Calculations on Co [P63/mmc] (under a constant hydrostatic pressure of 8 GPa, in tension along [0001], other stresses relaxed, stress and strain counted from the hydrostatic state) with DFT-PBEsol (remark: past the first instability in PBEsol) yield a μ_tot (per 2-atom cell, 27.5% tensile strain) of 3.45 μB, a μ_tot (per 2-atom cell, 30% tensile strain) of 3.47 μB, a μ_tot (per 2-atom cell, 32.5% tensile strain) of 3.48 μB, a μ_tot (per 2-atom cell, 35% tensile strain) of 3.49 μB and a μ_tot (per 2-atom cell, 37.5% tensile strain) of 3.5 μB.